Q: What does PBE give for Ba$_{4}$F$_{4}$I$_{3}$Cl (I4mm, tetragonal) (remark: doubtful: it includes the strain energy of another functional's geometry)?
A: The energy of mixing from BaFI and BaFCl in the P4/nmm structure is 13.33 meV/atom.